Simulation summary

PBEsol predicts that ordered GaP0.25As0.5Sb0.25 (space group R3m) (constrained to the In4PAs2Sb lattice) has a mean NN distance of 2.611 angstrom and a ⟨dNN⟩ (Ga site, 4-fold coordination) of 2.664 angstrom.
r²SCAN predicts that RbHS (space group I4/m) (remark: without LO-TO splitting) has an ω_max(Γ) of 2505 1/cm.
HSE06 gives YZr2Ni (space group P4mm) a lowest q = 0 optical phonon frequency ν_opt (minus sign if imaginary) of 73.37 1/cm.
Stillinger-Weber (force field) gives Cd4SSe3 (space group I-42m) an atomic volume of 26.9 Å³ per atom.